Simulation summary

crystal, symmetry, method, computed band gap [eV]
ordered W₀.₅Mo₀.₅Co, Cmmm, AM05, 0.00